Calculated properties

1. boron–phosphorus neutral-atom pair in isolation, head-on approach along the lowest potential curve found, at the stated c.m. energy: scalar-relativistic CCSD(T) (remark: not checked against measurements) distance of closest approach at 1 eV 1.318 Å, distance of closest approach at 3 eV 1.259 Å, distance of closest approach at 10 eV 1.128 Å, distance of closest approach at 30 eV 0.934 Å, distance of closest approach at 100 eV 0.658 Å, distance of closest approach at 300 eV 0.4526 Å
2. single gas-phase pair of neutral Ru atoms, head-on approach along the lowest potential curve found, at the stated c.m. energy: scalar-relativistic CCSD(T) (remark: not checked against measurements; less sure, as one determinant describes the pair poorly) distance of closest approach at 10 eV 1.484 Å, distance of closest approach at 30 eV 1.330 Å, distance of closest approach at 3000 eV 0.4877 Å
3. beryllium–tantalum neutral-atom pair in isolation, head-on approach along the lowest potential curve found, at the stated c.m. energy: scalar-relativistic r²SCAN (remark: not checked against measurements) distance of closest approach at 300 eV 0.576 Å, distance of closest approach at 1000 eV 0.3846 Å, distance of closest approach at 3000 eV 0.2461 Å
4. an isolated pair of neutral Ne and Cr atoms, lowest electronic state found, head-on collision, by centre-of-mass energy: scalar-relativistic r²SCAN (remark: not checked against measurements) distance of closest approach at 1 eV 1.925 Å, distance of closest approach at 3 eV 1.645 Å, distance of closest approach at 10 eV 1.346 Å, distance of closest approach at 30 eV 1.103 Å, distance of closest approach at 100 eV 0.815 Å, distance of closest approach at 300 eV 0.587 Å